AlGaN2(010) [wurtzite (10-10)] on a Cu3AsS4(110) substrate by r²SCAN+rVV10 with HSE06 band edges => valence band lineup (AlGaN2 measured from Cu3AsS4) -1.51 eV, conduction band lineup (AlGaN2 measured from Cu3AsS4) 1.91 eV
ZrNI/SbI3 heterobilayer by r²SCAN+rVV10 => binding energy between the layers 11.5 meV Å⁻², d_int 3.78 angstrom, dipole-induced potential step at the interface -0.0186 eV
ZrSeS/MoSSe heterobilayer by r²SCAN+rVV10 with HSE06 band edges => conduction band lineup (ZrSeS measured from MoSSe) -1.19 eV
Ag/InGaP2(110) by DFT-r2SCAN => specific interface energy γ_i 0.765 J/m²
GeSiO4/GaN interface by dielectric-dependent PBE0 (remark: a learned potential made the glass) => calculated band gap of the dielectric 8.22 eV
Si0.25Ge0.75/Si0.15625Ge0.84375 on Si(001) by HSE06 + SOC => conduction band lineup (Si0.15625Ge0.84375 measured from Si0.25Ge0.75) 0.0402 eV, valence band lineup (Si0.25Ge0.75 measured from Si0.15625Ge0.84375) -0.0962 eV, calculated band gap of Si0.25Ge0.75 0.608 eV, calculated band gap of Si0.15625Ge0.84375 0.552 eV
Ag(111) in contact with NaCl(001) (rock salt structure) by r²SCAN+rVV10 => metal–substrate distance 3.12 angstrom
Ru5Si3(010) on Cu(111), coincidence cell 2 by r²SCAN+rVV10 => work of separation W_sep 3.39 J/m², minimum interfacial distance 2.29 angstrom, CPD -0.399 eV
TcP3(100) on rhombohedral Al2O3(01-12) by r²SCAN+rVV10 => work of separation W_sep 0.871 J/m², minimum interfacial distance 1.73 angstrom, interfacial dipole shift 1.46 eV
Pt3Ge2(001) on GeSb2Te4(0001) by r²SCAN+rVV10 => minimum interfacial distance 2.73 angstrom, interfacial dipole shift 0.460 eV
single-layer ZrNCl/As(0001) interface by r²SCAN+rVV10 with HSE06 band edges (remark: this method failed a lab check: a barrier's change between two contacts, against spectra) => n-type Schottky barrier 0.234 eV, p-type Schottky barrier 2.65 eV
P63/mmc Tl(10-10) on P63/mmc Mg3BN3(10-10) by r²SCAN+rVV10 (remark: this method failed a lab check: work of separation) => work of separation W_sep 0.790 J/m²
Ni(110) on CaB2O4(001) by r²SCAN+rVV10 (remark: this method failed a lab check: work of separation) => work of separation W_sep 0.897 J/m²
Si0.625Ge0.375/Si0.46875Ge0.53125 on Si0.25Ge0.75(001) by HSE06 + SOC => conduction band lineup (Si0.46875Ge0.53125 measured from Si0.625Ge0.375) 0.151 eV, valence band lineup (Si0.625Ge0.375 measured from Si0.46875Ge0.53125) -0.0800 eV, calculated band gap of Si0.625Ge0.375 0.765 eV, calculated band gap of Si0.46875Ge0.53125 0.836 eV
Pbam Y4C5(110) on I4/mmm CaO2(001) by r²SCAN+rVV10 with HSE06 band edges (remark: this method failed a lab check: a barrier's change between two metals on one substrate) => n-type Schottky barrier 3.06 eV, p-type Schottky barrier 2.05 eV
Fm-3m Ag(111) on P2/c Lu2WO6(100) by r²SCAN+rVV10 => minimum interfacial distance 2.36 angstrom, interfacial dipole shift 0.462 eV
Ti(0001) on MoN(11-20) by r²SCAN+rVV10 => work of separation W_sep 5.86 J/m², minimum interfacial distance 2.08 angstrom, CPD 0.689 eV
MoO3(100) on a RbBr(100) substrate by r²SCAN+rVV10 with HSE06 band edges => valence band lineup (MoO3 measured from RbBr) -2.28 eV, conduction band lineup (MoO3 measured from RbBr) -4.43 eV
NdS(100) on NaYS2(0001), coincidence cell 2 by r²SCAN+rVV10 (remark: this method failed a lab check: work of separation) => work of separation W_sep 0.375 J/m²
R-3m KPrS2(0001) on P63/mmc WSe2(0001) by r²SCAN+rVV10 => work of separation W_sep 0.204 J/m², minimum interfacial distance 3.30 angstrom, interfacial dipole shift -1.16 eV
CdTe(110) on Na3OCl(100) by r²SCAN+rVV10 => work of separation W_sep 0.734 J/m², minimum interfacial distance 2.18 angstrom, interfacial dipole shift 1.51 eV
single-layer arsenene/Pt3Sn(111) interface by r²SCAN+rVV10 with HSE06 band edges (remark: this method failed a lab check: a barrier's change between two contacts, against spectra) => n-type Schottky barrier 0.743 eV, p-type Schottky barrier 1.36 eV
La2BiO2(101) on cubic HfO2(111) by r²SCAN+rVV10 (remark: this method failed a lab check: work of separation) => work of separation W_sep 1.03 J/m²
tetragonal ZrO2(101) on a cubic HfO2(111) substrate by r²SCAN+rVV10 with HSE06 band edges => valence band lineup (ZrO2 measured from HfO2) -0.691 eV, conduction band lineup (ZrO2 measured from HfO2) -0.431 eV